DFT results

Within HSE06, an adatom of Pt on free-standing monolayer 1T-ZrSe2 (remark: such values missed their lab check) is found to have a (0/−1) acceptor level above the valence band of 1.21 eV, a (0/−1) acceptor level below the conduction band of -0.01 eV and a (0/-1) charge transition level relative to the vacuum level of -4.97 eV.
(CH₃)₃CNH₂ adsorbed on Ir(111) precovered with 2.5 Me-amd per nm² (1.61 nm² cell, Me-amd: N,N'-dimethylacetamidinate) was studied in r2SCAN+rVV10//rev-vdW-DF2 (remark: the same calculation in rev-vdW-DF2 missed its lab check on clean surfaces; the clean surface's cell may differ in width), where its coverage-induced change in adsorption energy from the clean surface (positive if weaker) equals 0.58 eV.
Within DD-r2SCAN, the (F_O + Mg_Si) complex in quartz (SiO₂) (space group P3₂21, no. 154) (μ_tot(q = +2) = 1 μB, μ_tot(q = +1) = 0 μB) (remark: it has rearranged away from the named sites; such values missed their lab check) is found to have a lattice relaxation energy in charge state +2, starting from the relaxed structure of charge state +1 of 1.64 eV, a Huang-Rhys parameter for charge state +2, from the relaxed geometry of charge state +1 of 36, an effective mode energy in charge state +2, one-dimensional +2/+1 configuration coordinate of 40 meV, a lattice relaxation energy in charge state +1, starting from the relaxed structure of charge state +2 of 1.78 eV, a Huang-Rhys parameter for charge state +1, from the relaxed geometry of charge state +2 of 33 and an effective mode energy in charge state +1, one-dimensional +2/+1 configuration coordinate of 47 meV.
the reaction Rh(hfac)* → Rh(CF₃C(O)CC(CF₃)O)* + H* on Rh(100) (hfac: hexafluoroacetylacetonate) was studied in RPBE//rev-vdW-DF2 (remark: this method puts whole depositions too far uphill; a bond is so stretched that an adsorbate may be little more than its pieces; a ligand is bound by another atom than usual), where its surface reaction energy ΔE, each adsorbate in its own cell equals 0.02 eV.
Within r2SCAN, Ca on Al's site next to Zr on Al's site in wurtzite AlN (space group P63mc) (in its lowest form at each charge) (remark: not checked against measurements) is found to have a (0/−1) acceptor level above the valence band of 4.51 eV, a pressure coefficient of the (0/-1) transition level relative to the valence band maximum of 9 meV/GPa and a d[EC − ε(0/-1)]/dP of 33 meV/GPa.
Vacancy-mediated W diffusion in niobium silicide NbSi₂ (space group P6₂22, no. 180) (substitutional on the Nb site, paired with V_Nb) was studied in optB86b-vdW on r2SCAN geometries (remark: not checked against measurements), where its solute–vacancy binding energy (positive = attractive) equals 0.20 eV.
the aqueous conversion of [Ba(C6H6O7)(H2O)8] (distorted bicapped square antiprismatic, singlet, ligand bound by 1 alcohol OH and 1 carboxyl O, protonated at carboxyl O and coordinated alcohol O) to [Ba(C6H6O7)(H2O)5] (pentagonal bipyramidal, singlet, ligand bound by 2 carboxyl O, protonated at alcohol O and carboxyl O) (balanced by liquid water; ligand, in any protonation state: citrate) was studied in ωB97M-V/SMD//B3LYP-D4 with no outer waters (remark: not checked against measurements), where its ΔG° at 25 °C equals -19.8 kJ/mol.
An F atom (bonded to Mo, and to 2 Zn of the surface) of intact adsorbed MoF6 on fluorinated wurtzite ZnO(10-10), with 11.9 F per nm² (coverage 0.75 per nm²) was studied in PBEsol ΔSCF on r2SCAN+rVV10 geometries (remark: its lab check passed, but had no case like this; the surface is metastable, as it has a lower form; partly dissociated, with a bond stretched by over 18%; at best metastable, as a reacted form is lower; a bond of the surface opens), where its BE(F 1s) relative to E_vac of the surface prior to adsorption (single-line experimental calibration) equals 691.99 eV.
Within LAK on r2SCAN geometries, an In atom (bonded to 5 O; to 6 O without the defect; 3.36 Å from the defect) at interstitial H (charge -1; as a hydroxyl; nearest metals Ga at 2.4 Å, In at 2.5 Å, Ga at 2.5 Å, Zn at 2.6 Å and Zn at 2.6 Å) in amorphous In-Ga-Zn oxide (In:Ga:Zn = 5:1:6) (remark: such values missed their lab check, which had only other elements; a learned potential made the glass; it may ionize in a larger cell; metals trap two of the electrons, and in HSE06 such forms are almost never as stable as charge +1; includes a lasting rearrangement of the glass) is found to have a C_Q (e²qQ/h) of ¹¹⁵In of 181 MHz.
Within r2SCAN, As on Ge's site next to P on Ge's site in diamond-cubic Ge (space group Fd-3m) (net spin 1 μB at charge +1 and 0 μB at charge 0, in a metastable form at charge 0) (remark: the pair isn't bound at some charges; from an extrapolated curve; such values missed their lab check) is found to have a lattice relaxation energy in charge state 0, starting from the relaxed structure of charge state +1 of 0.07 eV and a Huang-Rhys parameter for charge state 0, from the relaxed geometry of charge state +1 of 5.8.
An In atom (bonded to 5 O; 3.86 Å from the defect) at an O vacancy holding one H (charge +1; as H on metal; the missing O was bonded to 2 In, 1 Ga and 1 Zn; nearest metals Ga at 2.1 Å, In at 2.2 Å, Zn at 2.3 Å, In at 2.9 Å and Ga at 3.5 Å) in amorphous In-Ga-Zn oxide (In:Ga:Zn = 2:3:1) was studied in LAK on r2SCAN geometries (remark: such values missed their lab check, which had only other elements; a learned potential made the glass), where its C_Q (e²qQ/h) of ¹¹⁵In equals 168 MHz.
Within PBEsol, Au self-diffusion along the Σ5 (001) twist grain boundary in fcc Au (remark: the same calculation in r2SCAN missed its lab check; may depend on the cell's width) is found to have an activation energy difference relative to bulk diffusion, along the easiest direction of -0.74 eV.
Within r2SCAN on r2SCAN+rVV10 geometries, HfS2 (P-3m1) with N on 1.04% of the S sites (3.1×10²⁰ cm⁻³) (bulk layered crystal, periodic array of neutral dopants, at the undoped r2SCAN+rVV10 lattice, no spin-orbit coupling) (remark: the same calculation in HSE06 missed its lab check) is found to have an optical (conductivity) effective mass of holes of 0.836 m0 and an intraband plasma frequency of 0.716 eV.
Within LAK on r2SCAN geometries, InAlP₂ (space group P-4m2) in which C replaces 6.25% of the Al atoms (6.8×10²⁰ cm⁻³) (ordered alloy host, neutral periodic dopants, undoped r2SCAN lattice kept, Wyckoff site symmetry m, no SOC) (remark: not checked against measurements; another form is close in energy, and other methods may prefer it) is found to have a theoretical band center of the lowest spin-minority impurity band in the band gap, measured from the valence band maximum of 1.57 eV, a theoretical E_min(IB, minority spin) − E_VBM for the lowest in-gap impurity band of 1.47 eV, a theoretical upper edge of the lowest minority-spin in-gap impurity band above the VBM of 1.63 eV, a filling fraction of the lowest-lying minority-spin impurity band within the gap of 0.0 %, a percentage of the lowest minority-spin impurity band in the gap residing on C of 35 % and a lowest minority-spin in-gap IB weight on C's neighbors of 18 %.
A Cl atom (bonded to Si of the surface) of the adsorbed product of the step SiCl3* → SiCl2* + Cl* (earlier: Si2Cl6 dissociates at its bond to SiCl3; SiCl3 = trichlorosilyl) on bare β-Si3N4(0001) (coverage 0.67 per nm²) was studied in HSE06 ΔSCF on r2SCAN+rVV10 geometries (remark: not checked against measurements; the surface is metastable, as it has a lower form; the product may have lower forms), where its Cl 2p3/2 binding energy shift relative to Cl bonded to Si in gas-phase Si₂Cl₆ equals -2.14 eV.
Within PBEsol, Ir self-diffusion along the coincidence interface of Ir(111) with bcc Ta(110) (6:5 interface supercell, azimuthal rotation 19.5°, misfit strain of 0.8% and -1.3% taken up by Ta) (remark: the same calculation in r2SCAN missed its lab check; an idealized interface; metastable, as the host can rebuild around the defect) is found to have a sum of migration energy along [-101] and any defect formation energy of 3.19 eV and a sum of migration energy along [1-21] and any defect formation energy of 3.23 eV.
The reaction O-H* + La(iPrCp)3 → O-La(iPrCp)2* + iPrCpH (first ligand exchange) on hydroxylated hexagonal La2O3(0001), with 10.0 OH per nm² (1.20 nm² cell) was studied in RPBE//r2SCAN+rVV10 (remark: r2SCAN+rVV10 missed its lab check on barriers; a higher saddle may lie on the way), where its overall barrier height, largest energy difference between any state and a later, higher one, counting desorption equals 1.62 eV.
the oxidation of the Al–N bond in the AlN cluster model AlCl₂(H₂O)-NH₂ by H₂O₂ in aqueous solution (microsolvated by 3 additional H2O, c(etchant) = 1 mol/L, oxidation in multiple steps) was studied in ωB97M-V/C-PCM//B3LYP-D4 (remark: this method missed its lab check; B3LYP-D4 and ωB97M-V disagree, so the saddle may be misplaced; probably too high, as this functional overestimates saddles with a long O-O bond; the metal has fewer neighbors than in many solids, so may react far more easily than its film; the metal may hold too few waters; ωB97M-V's barriers on metals are below measured ones), where its Δ‡G at 25 °C (greatest increase from the reactants or any preceding local minimum) equals 170.3 kJ/mol and its log10 of the reaction rate per bond in 1/s from the Eyring equation at 25 °C with 1 M etchant equals -17.0.
The (Ca_Al + Ge_Al) complex in α-Al₂O₃ (charge +1, spin 1/2, about C1 symmetry, nucleus: Al with 6 O at 1.80 to 2.01 Å, 1.99 Å from the atom with the most spin) was studied in r2SCAN on HSE06 geometries (remark: the sign means little, as η is near 1), where its quadrupole coupling constant CQ(²⁷Al) equals -3.84 MHz.
Within rev-vdW-DF2, an ordered monolayer of the phosphonic acid C10H6F17O3P (R-PO(OH)2 → RPO3* + H2, R = 1H,1H,2H,2H-perfluorodecyl) on bare (110)-oriented tantalum surface (3.72 × 10¹⁴ molecules/cm², 2 per cell) (remark: this kind of calculation missed its lab check; such tilts were far too large) is found to have a mean tilt angle θ of the tails relative to the surface normal of 7 deg.
Within r2SCAN+rVV10, perovskite CaTiO3 with 1 Ce for Ti in 8 formula units (stress-free, space group P1) (remark: not checked against measurements) is found to have a theoretical bandgap of 2.77 eV.
The (W_Hf + V_O) complex in baddeleyite-type HfO₂ (3-fold Hf-coordinated O site, mean distance 2.08 Å, total magnetic moment 3 μB for q = -1 and 2 μB for q = -2) was studied in HISS (remark: the spin is unsure; this method missed its lab check), where its (−1/−2) double acceptor level above the valence band equals 5.68 eV and its (−1/−2) double acceptor level below the conduction band equals 0.90 eV.
Within optB88-vdW//rev-vdW-DF2, CH₂CH* dissociation to CH₂C* + H* on the (110) face of Al-terminated D0₂₃ (ZrAl3-type) ZrAl₃ (remark: not checked against measurements) is found to have a surface reaction energy ΔE, each adsorbate in its own cell of 0.07 eV.
the aqueous oxidation of the Si-H bond of Si(NH2)3-H (a cluster model of hydrogen-rich nitride or polysilazane) by H2O2 (3 further explicit waters, etchant at 1 mol/L, an alternative to the lowest path found, multistep oxidation) was studied in ωB97M-V/C-PCM//B3LYP-D4 (remark: this method missed its lab check; the vibrations don't confirm a saddle; probably too high, as this functional overestimates saddles with a long O-O bond), where its Δ‡G at 25 °C (greatest increase from the reactants or any preceding local minimum) equals 94.5 kJ/mol.
Within r2SCAN+rVV10, a cluster of 6 magnesium atoms on an octahedrally coordinated (1T) HfS₂ monolayer (most stable of the structures adsorbed flat) (remark: the flat form isn't level) is found to have a minimum Mg-Mg interatomic distance in the cluster of 2.89 Å, a min. distance to a surface sulfur atom of 2.46 Å, a sum of the Hirshfeld spin moments of the cluster atoms of 0.0 μ_B and a cluster–substrate binding energy excluding the relaxation of the detached cluster (positive = bound) of 6.14 eV.
Pca2₁ ZrO₂ with 6.25% V on cation sites and 3.12% N on anion sites (zero stress, single Zr₃₀V₂O₆₂N₂ SQS, single domain, axis 1 ∥ long axis, axis 3 ∥ P (fluorite reference)) was studied in r2SCAN (remark: not checked against measurements), where its C44 equals 79 GPa, its C55 equals 66 GPa and its C66 equals 104 GPa.
the reaction of aqueous Ag(C₂H₂N₃)(H₂O) with C₂H₂N₃⁻ to form Ag(C₂H₂N₃)₂⁻ and H₂O (ligand, in any protonation state: 1,2,4-triazole) was studied in r2SCAN-D4/SMD//B3LYP-D4 with 12 explicit outer waters (remark: the same calculation in ωB97M-V/SMD missed its lab check; the method's mean absolute error on like measurements is 2.9 log units), where its log10 of the stability constant at 25 °C equals 6.2.
an antipolar o-ZrO₂ (100) film (Pbca, freestanding, 6 cation layers thick) (indexed with a = 10.1 Å, b = 5.3 Å, c = 5.1 Å, coverage of 1 HF per 27 Å² on each surface) was studied in PBEsol on r2SCAN+rVV10 geometries (remark: not checked against measurements; the bare film is only metastable), where its [E(slab + n HF) − E(bare slab) − n E(HF)]/n equals -2.145 eV.
a bilayer of MoSiGeN4 (N-Si-N-Mo-N-Ge-N from the bottom) on WSi2N4 sliding from AbBcBbA BaAcAaB to AbBcBbA CbBaBbC stacking (sites lettered from the bottom, anions in capitals, strained to a common lattice) was studied in optB86b-vdW (remark: not checked against measurements; this method probably binds layers somewhat too strongly), where its interlayer binding energy (in AbBcBbA BaAcAaB stacking) equals 29.97 meV/Å², its sliding barrier (out of AbBcBbA BaAcAaB stacking) equals 43.44 meV per unit cell, its sliding barrier per area (out of AbBcBbA BaAcAaB stacking) equals 5.844 meV/Å² and its sliding barrier (out of AbBcBbA CbBaBbC stacking) equals 0.56 meV per unit cell.
Within HSE06, N on the Si site near the interface of Si₄O₅N₂ on Si(001) (2.1 Å from interface 1 on the Si side) (remark: one site in one model; shallow levels aren't counted; includes a wider rearrangement of the stack) is found to have an equilibrium trap charge state with EF at Ev of Si of 1 e and a stable charge state with the Fermi level at the conduction band minimum of Si of 0.00 e.
Within PBE0-D3(BJ)/SMD//B3LYP-D4, the aqueous cleavage of the Zn-O bond of Zn(OH)(H2O)2-OZn(OH)(H2O)2 (a cluster model of an oxide of In, Ga, Zn or Sn, such as IGZO or ITO) by HF2⁻ with NH4⁺ (pathway via initial coordination of the entering group to the metal, an alternative to the lowest one located, 3 additional explicit waters, preassembled etchant at 1 mol/L) (remark: this method missed its lab check; the metal has fewer neighbors than in many solids, so may react far more easily than its film; the metal may hold too few waters; ωB97M-V's barriers on metals are below measured ones; forms with a further bridge, which can be much lower, were left out) is found to have a Δ‡G at 25 °C (greatest increase from the reactants or any preceding local minimum) of 71.3 kJ/mol.
interstitial O near the interface of Al2O3 on cation-terminated In0.5Ga0.5As(001) (0.7 Å into the In0.5Ga0.5As from interface 2, the lower cation-terminated (001) face of In0.5Ga0.5As against Al2O3, bonded to 1 As + 1 In at charge +2, bonded to 1 Al + 1 Ga + 1 In at charge -2) was studied in HSE06 (remark: one site in one model; one charge is only metastable; this method missed its lab check), where its +2/+1 trap level above the In₀.₅Ga₀.₅As valence band edge equals -0.54 eV, its EC − Et (+2/+1, In₀.₅Ga₀.₅As) equals 1.06 eV, its thermodynamic transition level ε(+2/+1) relative to the valence band maximum of amorphous Al₂O₃ equals 1.39 eV, its thermodynamic transition level (+2/+1), energy below the conduction band minimum of amorphous Al₂O₃ equals 4.05 eV, its +1/0 trap level above the In₀.₅Ga₀.₅As valence band edge equals -0.45 eV and its EC − Et (+1/0, In₀.₅Ga₀.₅As) equals 0.97 eV.